Simulation summary

According to r2SCAN+rVV10, free-standing single layer of 1T-PtSe2 with one adsorbed copper atom (remark: such values missed their lab check) has a transition level above valence band (+1/0) of 0.74 eV, a transition level below conduction band (+1/0) of 0.83 eV, a transition level relative to the vacuum level (+1/0) of -5.21 eV, a transition level above valence band (0/-1) of 1.35 eV, a transition level below conduction band (0/-1) of 0.23 eV and a transition level relative to the vacuum level (0/-1) of -4.60 eV.